[rev-vdW-DF2] dissociation step *Pt(CH3)(CO) → *Pt(CO) + *CH3 on the (111) facet of Pt (remark: this method puts whole depositions too far uphill): ΔE_rxn (species adsorbed separately) = -0.04 eV
[harmonic transition-state theory on r²SCAN+rVV10//rev-vdW-DF2] AlCl3(ad) → AlCl2(ad) + Cl(ad) on Al/Ni-terminated NiAl(110) precovered with PF3 at 3.2 × 10¹⁴ cm⁻², periodic surface cell of 0.94 square nanometres (remark: the same calculation in rev-vdW-DF2 missed its lab check on clean surfaces' barriers; may be too fast, as any rise to the separated fragments isn't counted): log10(k1/s⁻¹), forward step, T = 200 °C = 9.8, log10(k1/s⁻¹), forward step, T = 300 °C = 10.4, log10(k1/s⁻¹), forward step, T = 400 °C = 10.8, log10 of the reactive sticking coefficient at 300 °C, neglecting site blocking by the layer = 0.0